Calculated properties

| Formula | Symmetry | Case | Theory | Result | experiment |
|---|---|---|---|---|---|
| CdS2O6F2 | P-3, #147 | - | r²SCAN+D4 | theoretical bandgap energy 5.29 eV | - |
| LiZrCu4 | F-43m, #216 | - | r2SCAN | B_0 121 GPa | - |
| LaCu3 | Cmcm, #63 | - | r2SCAN | V/N 17.6 Å3/atom | - |
| LiTlO | Pnma, #62 | - | r2SCAN | V/N 16.8 Å3/atom | - |
| PtCuBe2 (110) surface | P4/mmm, #123 | - | r2SCAN | electron work function 4.24 eV | - |
| Si41C39 | P-4, #81 | - | r2SCAN | B_0 221 GPa | - |
| CsC8Te (001) surface | P-1, #2 | - | r²SCAN+rVV10 | surface energy σ 0.11 J m⁻² | - |
| PdF2 | P2_1/c, #14 | - | HSE06 | formation energy from the elements -1.38 eV per atom | PdF2 (phase not stated): formation enthalpy -468.6 kJ/mol (298.15 K) |
| SrBiSbO6 | P312 | (2-1-12) surface | r2SCAN | surface energy σ 0.95 J m⁻² | - |
| SrPtGe2Si2O10 (001) surface | P-42_1c, #114 | - | r2SCAN | surface energy σ 0.72 J m⁻² | - |
| T2-MgAl2C2 | P-3m1 | - | DD-r²SCANH | theoretical bandgap energy 2.83 eV | - |
| Bi12GaO20 | I23 | - | r2SCAN | formation energy from the elements -1.31 eV per atom | - |
| alpha-Fe6Ga5 | - | - | r2SCAN | formation energy from the elements -0.11 eV per atom | - |
| CsZn4Ga3Al2Te3Se9 | P1, #1 | - | r²SCAN+rVV10 | V/N 26.4 Å3/atom | - |
| LuCuO3 | Pnma, #62 | - | r²SCAN+U+rVV10 | formation energy from the elements -2.27 eV per atom | - |
| NaCuReCl6 | P21 | - | r²SCAN+rVV10 | B_0 23 GPa | - |